Within r2SCAN, Ga-doped 4H-SiC (10^20.2 cm⁻³) grown at 1425 °C with an anion share of 0.3 is found to have an acceptor level of 0.183 eV. The (101̄0) surface of YMgIn [P6̄2m] was studied in PBE, where its surface energy equals 1.07 J/m². Within HSE06, Rb₂Pd(NO₂)₂Cl₂ [Cmce] is found to have a formation energy of -0.95 eV per atom. Within r2SCAN+rVV10, cesium antimony bromide (Cs₃Sb₂Br₉) [P3̄m1] is found to have a net magnetic moment of 0.00 μB per atom.